Compound & Symmetry & Case & Theory & Remark & Result \\
\hline
silicon-rich amorphous SiN:H containing 13 at.% hydrogen (modeled as Si52N56H16) & - & reaction Si-N + HCl → Si-Cl + H-N of one molecule with one Si-N bond, at one 1.76 Å bond picked for a low transition state, with the attacked Si bonded to 3 N and 1 Si, and the leaving N to 3 Si at angles of 106° and 117° to the bond & r2SCAN+rVV10 & barely checked against measurements; the glass is a bond-switching model; probably about 0.2 eV too low, to judge by coupled cluster on molecules; the highest of 2 saddles; the attacked bond doesn't fully break & TS energy (relative to the isolated molecule and bare glass) -0.17 eV; activation energy relative to the molecule's lowest-energy state next to the bond 0.26 eV \\
NH3-assisted hydrolysis of the Si–H bond of the silicon cluster model Si(SiH3)(OH)2-H in aqueous solution & - & 3 further explicit waters, etchant at 1 mol/L, associative path & LC-ωPBE-D3(BJ)/SMD//B3LYP-D4 & this method missed its lab check; the change with temperature is unreliable & common logarithm of the transition-state theory (TST) rate per bond per second in 1 molar etchant at 80 °C 1.0 \\
Si2H6 adsorbed on Si-terminated C54-TiSi2(111) precovered with 15.4 F per nm² & - & 1.36 nm² cell & rev-vdW-DF2 & the surface itself rearranges; the layer rearranges into a lower form than its reference; it may split as it lands; the layer has a lower arrangement that the search missed; may include a further rebuilding of the surface & q_ads (Bader) 0.04 e; ΔΦ (after minus before adsorption) -0.09 eV; ω_max of the adsorbate (harmonic) 2173 cm^-1 \\
vacancy on the Ga site near the interface of Si3N4 on both polar surfaces of Al0.25Ga0.75N & - & 3.9 Å into the Al0.25Ga0.75N from interface 2, the N face, (000-1), of Al0.25Ga0.75N against Si3N4, at a site bonded to 4 N, Fermi level at the VBM of Al0.25Ga0.75N, against α-Ga & DFT (r2SCAN) & one site in one model; a nearby site is lower; a lower state of another sort isn't counted; not checked against measurements & formation energy of the defect with charge q = -1 8.41 eV \\
(001)-oriented polar orthorhombic HfO2 (space group Pca2_1) between short-circuited titanium-terminated TiN(111) electrodes & - & 8 cation planes thick, rock-salt TiN strained to fit the film, abrupt single-domain model, polarization counted from cubic fluorite & LDA on r2SCAN+rVV10 geometries & the same calculation in r2SCAN+rVV10 missed its lab check; includes any change in the interface's bonding & change in the interfacial barrier E_C − E_F on ferroelectric switching (P away from minus toward the electrode) -0.14 eV \\
a-Ga-Zn-O (Ga:Zn = 2:1) containing an Cl_i defect & - & at a site where it rests at charge -1 as a chloride ion, with Cl bonded to Zn at 2.31 Å, Zn at 2.40 Å, Fermi level at the conduction band minimum, against ½Cl2 & DFT (r2SCAN) & a learned potential made the glass; not checked against measurements; one site in one model & formation energy at charge -1 -1.39 eV \\
adlayer of RhCp on Rh(100) & - & 1.82 nm² cell & RPBE//rev-vdW-DF2 & not checked against measurements; at best metastable in rev-vdW-DF2 & E_f per adsorbate at 4.4 nm⁻² (average, referenced to Rh(s), CH4(g) and H2(g)) 6.77 eV \\
SiHCl2 adsorbed on the Si-terminated NbSi2(10-12) surface pre-covered by 11.7 F nm⁻² & - & 1.53 nm² cell & optB88-vdW//rev-vdW-DF2 & the same calculation in rev-vdW-DF2 missed its lab check on clean surfaces; the surface itself rearranges; the layer has a lower arrangement that the search missed; may include a further rebuilding of the surface & formation energy E_f with respect to gaseous HCl, SiH4 and H2 -2.75 eV \\
a 6-layer stack of WS2 in AbA CaC BcB CaC AbA BcB stacking & - & sites lettered from the bottom, anions in capitals & rev-vdW-DF2 with spin-orbit coupling & not checked against measurements & vacuum-aligned VBM at Γ (upper-side vacuum) -5.444 eV; layer-resolved VBM weight (layer 1, numbered bottom to top) 1 %; layer-resolved VBM weight (layer 2, numbered bottom to top) 6 %; layer-resolved VBM weight (layer 3, numbered bottom to top) 12 %; layer-resolved VBM weight (layer 4, numbered bottom to top) 28 %; layer-resolved VBM weight (layer 5, numbered bottom to top) 39 % \\
AlHBr adsorbed on Al-terminated D023-ZrAl3(110) & - & - & rev-vdW-DF2 & - & d_min(Al_ads-Al_surf) 2.66 angstrom; shortest interfacial Al–Zr bond, adsorbate Al to surface Zr 2.74 angstrom; shortest interfacial H–Al bond, adsorbate H to surface Al 1.77 angstrom; intra-adsorbate Al–Br bond length 2.30 angstrom; intra-adsorbate Al–H bond length 1.78 angstrom \\
clean bixbyite In2O3(111) surface & - & surface In atom (bonded to 5 O, and to F of the adsorbate; 1.0 Å below the adsorbate-free surface's top heavy atom; one of 2 alike) beside intact adsorbed MoF6, coverage 0.56 per nm² & r2SCAN on r2SCAN+rVV10 geometries & partly dissociated, with a bond stretched by over 18%; at best metastable, as a reacted form is lower; a bond of the surface opens & ground-state Bader charge of In 1.97 e; Bader charge on In in the core-hole state, including the charge of the hole 2.42 e; range of initial-state In 3d5/2 core-level shifts among like atoms (max − min) 0.11 eV \\
rearranged form of bare monoclinic ZrO2(001), after replacing 8.4 O per nm² by S & - & 1.07 nm² cell & r2SCAN+rVV10 & a rebuilt layer, which a real surface needn't reach; from a provisional projection & ICOHP(S-Zr), mean for added S bonded to 3 Zr -3.55 eV; mean ICOBI per S–Zr bond, added S with 3 Zr neighbours 0.67 \\
a-In-Zn-O (cation ratio In:Zn = 2:1) & - & O atom (neighbours Zn at 1.97 Å (which has 4 O), In at 2.15 Å (4 O), In at 2.22 Å (6 O), In at 2.34 Å (6 O); 2.69 Å from the defect) at an O vacancy (charge +2; the missing O was bonded to 3 In; nearest metals In at 2.0 Å, In at 2.5 Å, In at 3.4 Å, In at 3.5 Å and In at 3.7 Å), 1 eV broadening, energy scale calibrated to ZnO's measured peak & r2SCAN with a full core hole & such values missed their lab check; a learned potential made the glass & X-ray absorption onset E_onset at the O K edge (0.25 Mb criterion) 531.02 eV; O K-edge XAS centroid (528–548 eV) 538.01 eV; O K-edge NEXAFS peak position (1st of 2) 534.7 eV; O K-edge XAS peak position (peak 2 of 2) 536.7 eV \\
clean gold (111) surface & - & ordered monolayer of the carboxylic acid C12H25NO2 (R-COOH → RCOO* + ½ H2, R = 11-aminoundecyl) & BEEF-vdW on rev-vdW-DF2 geometries & not checked against measurements; without the herringbone reconstruction; a small difference, which magnifies errors & grafting energy per additional molecule between grafting densities of 3.92 and 4.58 nm⁻² (negative = favourable) -1.6 eV; grafting energy per additional molecule between grafting densities of 4.58 and 5.49 nm⁻² (negative = favourable) 1.2 eV \\
Ga1 N1 & - & Cd(Ga)-Mn(Ga) associate, charge 0, spin 3/2, about Cs symmetry, nucleus: Cd with 4 N at 2.16 to 2.26 Å, part of the defect, 3.21 Å from the atom with the most spin & DD-PBE0 on HSE06 geometries & the isotropic part lacks core polarization & isotropic part of the hyperfine interaction with cadmium-111 -24.6 MHz; anisotropic ¹¹¹Cd hyperfine coupling constant b (A∥ = a + 2b) 0.06 MHz \\
substitutional nitrogen (N_O) near the interface in an amorphous Al2O3-on-InGaZnO4 stack, both layers amorphous & - & 5.2 Å into the amorphous Al2O3 from interface 2, at a site bonded to 3 Al, Fermi level at the VBM of amorphous InGaZnO4, against N2 molecules and O2 molecules & hybrid DFT (HSE06) & one site in one model; a nearby site is lower; a lower state of another sort isn't counted; includes a wider rearrangement of the stack; not converged with the cell's size; an unsure charge correction; not checked against measurements & formation energy of the defect with charge q = +4 -3.51 eV \\
Hf1 N1 & No. 225 & - & PBEsol + non-self-consistent spin-orbit coupling on rescaled r2SCAN geometries & not checked against measurements & bulk ballistic conductance per unit area along [1-10] at room temperature 1.15 ×10¹⁵ S/m² \\
diamond cubic Si & Fd-3m & Zn on Si's site next to interstitial C, net spin 1 μB at charge -1 and 0 μB at charge -2, in a metastable form at charge -1 & DD-r2SCAN & the same atoms are lower as another defect & ΔQ in the one-dimensional configuration coordinate diagram (-1/-2) 0.91 amu^½ Å; largest single-atom relaxation between charge states -1 and -2 0.10 angstrom \\
gaseous nBuSH & - & name: 1-butanethiol & binary-encounter-Bethe (BEB) theory on G0W0 levels//ωB97X-D3(BJ) & not checked against measurements & electron-impact TICS at 70 eV 16.1 Å²; electron-impact TICS at 100 eV 15.4 Å²; electron-impact TICS at 200 eV 11.9 Å²; electron-impact TICS at 500 eV 6.83 Å²; electron-impact TICS at 1000 eV 4.10 Å² \\
anatase (TiO2) & - & Mn(Ti) defect, charge -1, spin 2, about D2d symmetry, nucleus: Mn with 6 O at 1.90 to 2.02 Å, part of the defect and with the most spin & DD-PBE0 on HSE06 geometries & - & spin density integrated over the atom's Voronoi cell 3.665 electrons \\
isolated slab with 6 metal-atom layers built from bulk ferroelectric Pca21 ZrO2 in the (111) orientation & - & polar axis c, with 1 × (OH⁻ added on the positive face and H⁺ added on the negative face), doped with 1 Ge for Zr per 46 Å² cell, dopants in the outermost cation layer at the polarization's negative face & r2SCAN+rVV10 & not checked against measurements; includes a lasting rearrangement of the host; sensitive to the arrangement of H & change in vacuum-level offset upon doping (positive-polarization face minus negative-polarization face) -0.21 eV \\
bare Ta(110) & - & ordered monolayer of the amine C4H11N (R-NH2 → RNH2*, R = butyl) & optB88-vdW on rev-vdW-DF2 geometries & not checked against measurements; a small difference, which magnifies errors & grafting energy per additional molecule between grafting densities of 3.72 and 4.35 nm⁻² (negative = favourable) -1.3 eV; grafting energy per additional molecule between grafting densities of 4.35 and 5.21 nm⁻² (negative = favourable) -0.9 eV \\
reaction Al(CH3)3* → Al(CH3)2* + CH3* on Al/Ni-terminated NiAl(110) precovered with 3.0 Me-amd per nm² & - & 1.64 nm² cell, Me-amd: N,N'-dimethylacetamidinate & RPBE//rev-vdW-DF2 & the saddle has no imaginary mode on a rigid slab; the reactant is unbound in this method, so this means little & E_a from the adsorbed reactant 3.22 eV \\
A-La2O3 & - & Al(La)-Ge(La) associate, charge 0, spin 1/2, about C1 symmetry, nucleus: Ge with 3 O at 1.80 to 1.83 Å, part of the defect and with the most spin & hybrid DFT (HSE06) & this charge is never the stable one; the isotropic part lacks core polarization & germanium-73 hyperfine tensor eigenvalue closest to zero -536 MHz; ⁷³Ge principal hyperfine coupling constant of intermediate magnitude -537 MHz; largest-magnitude principal value of the ⁷³Ge hyperfine tensor -595 MHz \\
low-quartz SiO2(10-10) with 7.6 vicinal silanols per nm² & - & reaction O-H* + SiMe3(NMe2) → O-SiMe3* + HNMe2 (first ligand exchange), 1.31 nm² cell & ωB97M-V//r2SCAN+rVV10 & r2SCAN+rVV10 missed its lab check on barriers; a barrierless path may exist; a higher saddle may lie on the way; a lower path may exist; other bonds change too; the saddle covers only a later part of the step; the saddle covers only part of the step & energy barrier of the reverse surface reaction, from adsorbed products 1.58 eV \\
β-Si3N4(0001) with respective NH2 and NH surface densities of 6.0 and 6.0 nm⁻² & - & reaction N-H* + N-Ti(OiPr)3* → (N)2Ti(OiPr)2* + iPrOH (later ligand exchange; following N-H* + Ti(OiPr)4 → N-Ti(OiPr)3* + iPrOH; the grafted Ti is bonded to one NH of the surface), 1.50 nm² cell & HSE06-D3(BJ)//r2SCAN+rVV10 & - & calculated initial band gap E_g of the thin slab with its surface states 3.80 eV; slab HOMO energy vs. vacuum before reaction -4.94 eV; vacuum-referenced LUMO level of the slab prior to the reaction -1.14 eV; calculated gap between the highest occupied and lowest unoccupied levels of the thin slab at the transition state (surface states included) 3.82 eV \\
amorphous In-Ga-Zn oxide (In:Ga:Zn = 1:2:1) & - & Zn atom (bonded to 4 O; 3.45 Å from the defect) at an O vacancy holding one H (charge +1; as H on metal; the missing O was bonded to 1 In and 2 Ga; nearest metals Ga at 1.6 Å, Ga at 2.8 Å, In at 2.8 Å, In at 2.9 Å and Zn at 3.2 Å) & DFT (r2SCAN) & not checked against measurements; a learned potential made the glass; without the cell's charged background, about 0.2 eV higher per unit of positive charge; with the core hole its sign may differ & Zn 1s BE shift (initial state only) vs. mean Zn BE of the defect-free film 0.03 eV; defect-induced initial-state shift in the Zn 1s binding energy of the same atom 0.00 eV \\
B diffusion along the Σ7 (21-30)[0001] symmetric tilt grain boundary in hcp Ru & - & - & DFT (r2SCAN) & this method missed its lab check & E_seg relative to the most stable bulk Ru site (negative = bound) -1.95 eV \\
an O vacancy near the interface of La-doped HfO2/SiO2 on Si(001) & - & 1.0 Å into the amorphous HfO2 from interface 2, the first interface of SiO2 with HfO2, total charge 0, reaction: the O vacancy + H2 → 2 H on its cations & r2SCAN+rVV10 + transition-state theory with a kT/h prefactor & one path at one site in one model; not checked against measurements & log10 k_f (k_f in s⁻¹, ZPE-corrected) at 125 °C 8.6; log10 k_f (k_f in s⁻¹, ZPE-corrected) at 400 °C 10.6; base-10 logarithm of the reverse rate constant (s⁻¹) including zero-point energy at 125 °C 0.6; base-10 logarithm of the reverse rate constant (s⁻¹) including zero-point energy at 400 °C 5.8 \\
Ir1 O2 & No. 136 & Cl(i) defect, Cl takes a site of O and pushes that atom out, under 1 bar each of HCl and H2, if no compound forms & r2SCAN+rVV10 on rescaled r2SCAN geometries & not checked against measurements & log₁₀ c_eq (dissolved Cl atoms per host atom, T = 100 °C) -99.0; log₁₀ c_eq (dissolved Cl atoms per host atom, T = 400 °C) -56.9; log₁₀ c_eq (dissolved Cl atoms per host atom, T = 800 °C) -37.3 \\
first intermediate species in the mechanism by which HF2⁻ splits the Ga–N linkage of GaF2(H2O)–NHGa(OH)2(H2O) (a molecular cluster model of GaN) in water & - & 3 further explicit waters, etchant at 1 mol/L, a path on which the metal first binds the new group; at this point: with the bond whole and a new group other than water on the metal & ωB97M-V/SMD//B3LYP-D4 & - & WBI(Ga–N_leaving) 0.44; q_IAO(central Ga) 1.34 e; partial charge on the leaving nitrogen from intrinsic atomic orbital analysis -0.95 e \\
Ga1 P1 & - & Cd(Ga)-Vac(P) associate, charge +1, spin 1/2, about Cs symmetry, nucleus: P with 4 Ga at 2.36 to 2.37 Å, 5.8 Å from the atom with the most spin, mean of 2 alike & DD-PBE0 on HSE06 geometries & this charge is never the stable one & spin density integrated over the atom's Voronoi cell 0.005 electrons \\